{"formula": "amorphous InGaZnO4", "case": "24 Ga atoms, defect-free, quenched sample 6", "xc": "r2SCAN with semicore states", "remark": "such values missed their lab check; a learned potential made the glass", "average magnitude of the ⁷¹Ga quadrupole coupling constant C_Q over all Ga atoms [MHz]": 16.3, "mean absolute ⁷¹Ga quadrupolar coupling constant C_Q over the 10 sites coordinated by 4 O atoms [MHz]": 15.3, "mean absolute ⁷¹Ga quadrupolar coupling constant C_Q over the 12 sites coordinated by 5 O atoms [MHz]": 17.8}